{"compound": "AsGa₃Ge₂Se₃", "space_group": "P2₁, no. 4", "method": "r2SCANh", "E_f [eV per atom]": -0.45}
{"compound": "Mo₅Te₁₂Zn₂", "space_group": "Fmm2, no. 42", "method": "r2SCAN+rVV10", "mass density [g/cc]": 6.93, "energy above the convex hull of competing phases [meV/atom]": 41, "atomisation energy per atom [eV per atom]": 3.65}
{"compound": "BNb₂Ti", "space_group": "Cmcm, no. 63", "system": "spin-orbit: if heavy", "method": "linear response in r2SCAN", "total EPC strength": 0.98}
{"compound": "BeOsSi", "space_group": "Fdd2, no. 43", "method": "r2SCAN", "bulk modulus K [GPa]": 256}
{"compound": "BaHfTe₃", "space_group": "Pnma, no. 62", "system": "temperature: 600, bands: hse06, carriers: electrons, doping: 19", "method": "strained cells' levels (r2SCAN, without spin-orbit coupling)", "CBM deformation potential E_def [eV]": 1.7}
{"compound": "Bi₃NaS₅", "space_group": "C2/m, no. 12", "method": "r2SCAN", "high-frequency dielectric constant ε_∞ (r2SCAN)": 10.62}
{"compound": "AlLiS₄Si", "space_group": "I4̄, no. 82", "method": "r2SCAN", "TDDFT reflectance at 58.4 nm [%]": 9.8, "TDDFT reflectance at 30.4 nm [%]": 0.21, "TDDFT absorption depth at 58.4 nm [nm]": 20.9, "TDDFT absorption depth at 30.4 nm [nm]": 383.6}
{"compound": "Ba4Bi2S", "space_group": "Pbam", "method": "r2SCAN+rVV10", "bulk modulus K [GPa]": 28}
{"compound": "Sc3Al5O12", "space_group": "R3", "method": "HSE06", "computed direct band gap [eV]": 7.04, "mass density [g/cc]": 4.04, "energy above the convex hull of competing phases [meV/atom]": 68}
{"compound": "ZnO (zinc(II) oxide)", "space_group": "P6₃mc, no. 186", "system": "temperature: 300, grain: 20", "measured": "ZnO (wurtzite, P63mc): thermal conductivity = 60 W/(m K) (in the basal plane), thermal conductivity = 69 W/(m K) (along c)", "method": "Boltzmann equation in PET-OMat, on a structure that the potential relaxed and DFT didn't", "fractional contribution of the wave-like channel to κ_ph at room temperature from the BTE using a machine-learning potential (MLP) [%]": 0.25, "fraction of the scattering of heat-carrying phonons arising from four-phonon (4ph) processes at room temperature in a Boltzmann transport calculation with a machine learning interatomic potential (MLIP) [%]": 14.9, "MFP below which phonons contribute 50% of κ_lat at room temperature (ML potential, BTE) [nm]": 167.0, "κ_ph(300 K) along a from Boltzmann transport with a machine-learned force field [W/(m·K)]": 45.62, "lattice thermal conductivity along the b axis at room temperature from the Boltzmann transport equation with a machine-learning potential [W/(m·K)]": 45.62, "lattice contribution to the c-axis thermal conductivity at room temperature from Boltzmann transport theory with a machine learning potential (MLP) [W/(m·K)]": 41.87}
{"compound": "Al₅Nb₃O₁₂", "space_group": "P3̄c1, no. 165", "method": "r2SCAN+rVV10 with independent particles and HSE06's gap, at long wavelengths", "long-wavelength birefringence in the independent-particle approximation": 0.593, "independent-particle refractive index in the long-wavelength limit": 2.39}
{"compound": "AgCa₂CuO₄", "space_group": "Cmce, no. 64", "method": "r2SCAN with independent particles and HSE06's gap", "variation of the optical absorption onset with polarisation [eV]": 0.14, "high-frequency dielectric constant ε_∞ in the independent-particle approximation": 9.68, "theoretical maximum solar cell efficiency for a film 30 nm thick [%]": 18.5, "α(589 nm) [per μm]": 40.68}
{"compound": "Ba3Y4O9", "space_group": "R32", "method": "r2SCAN", "high-frequency dielectric constant ε_∞ (r2SCAN)": 3.90}
{"compound": "CuLiS₄SiSr", "space_group": "Pc, no. 7", "method": "r2SCAN", "high-frequency dielectric constant ε_∞ (r2SCAN)": 4.97}
{"compound": "Lu₈O₂₂Zr₅", "space_group": "Amm2, no. 38", "method": "r2SCAN0", "high-frequency dielectric constant ε_∞": 3.22, "lowest optical phonon frequency ω_opt(Γ) [1/cm]": 28, "ω_max(Γ) with LO–TO splitting [1/cm]": 892}
{"compound": "Mg₉N₈Zn₃", "space_group": "P4/mmm, no. 123", "method": "r2SCAN", "computed direct band gap [eV]": 1.49}